monoclinic Y₂WMoGe₂C (Cm, no. 8), uniaxial strain ∥ [001]: +1.5% by r²SCAN → maximum distance from Ge to its first-shell neighbors 2.686 angstrom, mean strain normal to the load axis -0.427 %